Computed values

GGA-PBE predicts that SnSi3 (space group P-4m2) has a lowest optical phonon at the zone centre (negative if imaginary) of 97.54 cm⁻¹.
r²SCAN predicts that Ba2SnO4 (space group I4/mmm) (remark: doubtful: it includes the strain energy of another functional's geometry) has a formation energy of -2.6 eV per atom.